According to DD-r2SCANH, thortveitite (Sc₂Si₂O₇) has a calculated maximum gap around the Fermi energy of 8.111 eV and a calculated occupied-unoccupied gap of 8.111 eV.
According to r2SCAN, La2Ag3InAl4 in P-4m2 has a DOS near EF (about ±0.4 eV) of 0.430 states/eV per atom.